Calculated properties

| Formula | Symmetry | Case | Method | Result |
|---|---|---|---|---|
| tetragonal AlKGe | #129 | - | PW91 | energy of formation -0.23 eV/atom |
| cubic Ti3ZrN4 | #221 | - | DFT (PBEsol) | phonon-limited resistivity at 300 K 18.3 μΩ cm |
| tetragonal Cu2AgNi | #139 | - | r2SCAN meta-GGA | volume 12.6 Å³/atom |
| rutile GeO2 | P42/mnm | -3.6% biaxial strain in the (001) plane, other dimensions held | DFT (PBE) | energy relative to the unstrained cell 34.51 meV/atom; mean in-plane stress, positive in tension -17.16 GPa |